RhPd<sub>4</sub>Zn<sub>5</sub> [P4/mmm] / DFT (LDA) / computed VBM–CBM gap: 0.00 eV
CaHfPb<sub>2</sub>O<sub>6</sub> [P4mm] / GW (G0W0 from PBE) / computed E<sub>g</sub>^dir: 2.203 eV
HfSnVS<sub>6</sub> [P312] / rev-vdW-DF2 / atomic volume: 20.9 A^3/atom
SrPtPb [P213], +3% biaxial strain in the (001) plane / DFT-PBEsol / computed VBM–CBM gap: 0.00 eV
SrCrFeP<sub>2</sub> [I-4m2] / MS-PBEl / formation energy from the elements: -0.67 eV/atom
Ba<sub>2</sub>Ir<sub>3</sub>Pt [C2/c] / DFT-PBEsol / atomic volume: 20.0 A^3/atom
ordered Hg<sub>0.5</sub>Cd<sub>0.5</sub>Se<sub>0.5</sub>Te<sub>0.5</sub> [P3m1], +1.2% axial strain in the [1-100] direction / DFT-HSE06 / computed VBM–CBM gap: 0.18 eV
BeCdHgS<sub>3</sub> [Cm] / DFT-r2SCAN / atomic volume: 21.3 A^3/atom
C<sub>9</sub>H<sub>7</sub>As<sub>3</sub> [P-1] / DD-PBE0 / computed VBM–CBM gap: 1.79 eV
ordered W<sub>0.5</sub>Mo<sub>0.5</sub>S<sub>2</sub> [Cm] / vdW-DF-cx / atomic volume: 17.7 A^3/atom
K2CdSnCl6 [R3], on the lattice of K2CdSnBr6 / HLE16 / computed E<sub>g</sub>^dir: 3.609 eV
AgTeS2 [Pmn21], +2% biaxial strain in the (010) plane, other dimensions held / DFT-r2SCAN / mean nearest-neighbour (NN) spacing: 2.375 angstrom / minimum first-shell coordination distance d<sub>min</sub> of Te: 2.316 angstrom / maximum first-shell Te–neighbour separation r<sub>max</sub>: 2.380 angstrom
C<sub>12</sub>H<sub>12</sub>Br<sub>2</sub>Cl<sub>2</sub>CuN<sub>2</sub> [P-1], ε<sub>biax</sub> = +3% in the (001) plane / HSE06+D3 / computed VBM–CBM gap: 2.90 eV
B<sub>3</sub>Al<sub>5</sub>As<sub>3</sub>P<sub>5</sub> [R3m] / HISS / computed VBM–CBM gap: 1.64 eV
C<sub>8</sub>H<sub>8</sub>ClNO<sub>6</sub> [P-1], pressure: 4 GPa / HSE06+D3 / maximum first-shell H–neighbour separation r<sub>max</sub>: 1.083 angstrom / ΔV/V<sub>0</sub>: -15.21 %
CdHg3Mg4S2Se6 [Cm], +2% uniaxial strain along [010], other dimensions held / DFT-PBEsol / energy relative to the unstrained structure: 2.258 meV/atom / uniaxial stress (+ tensile, − compressive): 1.421 GPa
Hf<sub>2</sub>OCl<sub>5</sub> [I4/mmm], ε<sub>biax</sub> = -1% in the (001) plane / DFT-r2SCAN / mean density of states in a window of roughly ±0.2 eV centred on E<sub>F</sub>: 0.303 states/eV per atom / energy relative to the unstrained structure: 2.948 meV/atom / ⟨σ<sub>∥</sub>⟩ (tension positive): -1.644 GPa
C<sub>6</sub>H<sub>16</sub>O<sub>14</sub> [P-1], pressure: 1 GPa / HSE06+D3 / lattice parameter a: 6.047 angstrom / cell length b: 6.827 angstrom / lattice parameter c: 7.154 angstrom / mass per unit volume: 2.060 g/cm^3 / mean nearest-neighbour (NN) spacing: 1.049 angstrom / minimum first-shell coordination distance d<sub>min</sub> of H: 0.972 angstrom
Mn<sub>3</sub>Fe<sub>2</sub>Ni [P3m1] / DFT (LDA) / magnetization M: 2.10 μB/atom
hexagonal Fe3HoB2 [P6/mmm, hexagonal] / DFT-HSE06 (remark: doubtful) / mean density of states in a window of roughly ±0.2 eV centred on E<sub>F</sub>: 0.576 states/eV per atom
carbon ditelluride (CTe<sub>2</sub>) [P4<sub>2</sub>/mnm], pressure: 1.5 GPa / r2SCAN+D3(BJ) / atomic volume: 31.8 A^3/atom
AgAlGeS<sub>4</sub> [I-4], -1% axial strain in the [001] direction / DFT-r2SCAN / atomic volume: 22.6 A^3/atom
CdSnGeO<sub>5</sub> [C2/c] / DFT-r2SCAN (remark: doubtful) / hole effective mass (harmonic mean over directions): 3.709 m0
InAlTe2 [I4/mcm], started as C2/c / DFT-PBEsol / atomic volume: 28.9 A^3/atom
Ti<sub>3</sub>Pt [Cmcm] / DFT-HSE06 (remark: doubtful: it relaxed to a cell whose proportions differ from the given one's by over 8%) / formation energy from the elements: -0.52 eV/atom
ordered Cd<sub>0.5</sub>Zn<sub>0.5</sub>SnO<sub>2</sub> [Imm2] / vdW-DF-cx / m<sub>e</sub>*: 0.75 m0
Ti4Ru2NiAl9 [P4mm] / PET-OMat-S (machine-learned potential) / atomic volume: 15.0 A^3/atom
CeNbO4 [C2/c] / DFT-HSE06 / magnetization M: 0.17 μB/atom
Rb<sub>2</sub>CaMgSb<sub>2</sub> [P-4m2] / DFT-PBEsol / m<sub>e</sub>*: 0.16 m0
Ta<sub>2</sub>Mo<sub>5</sub> [C2/m] / PET-OMAD-S (machine-learned potential) / Hill-averaged shear modulus G<sub>H</sub>: 84.27 GPa / Young's modulus (Voigt–Reuss–Hill average): 226.2 GPa / ν<sub>VRH</sub>: 0.342 / longitudinal acoustic velocity (polycrystalline average): 5.287 km s⁻¹ / polycrystalline shear wave velocity: 2.591 km s⁻¹ / θ<sub>D</sub> from the mean sound velocity: 344.5 K
ordered In<sub>0.5</sub>Al<sub>0.5</sub>As [P3m1] / DFT-PBEsol / atomic volume: 25.5 A^3/atom
Cu<sub>3</sub>AuS<sub>2</sub> [R32] / DFT-PBEsol / m<sub>e</sub>*: 0.55 m0